First-principles data

HSE06 gives AgBr<sub>4</sub>FeNa (P2/m) an average distance between Ag and its 6 nearest neighbours of 2.901 Å and an average distance between Na and its 6 nearest neighbours of 2.966 Å.
r²SCAN predicts that AgCu<sub>2</sub>SbTe<sub>4</sub> (C2/m) has an average distance between Ag and its 6 nearest neighbours of 2.928 Å and an average distance between Cu and its 6 nearest neighbours of 2.977 Å.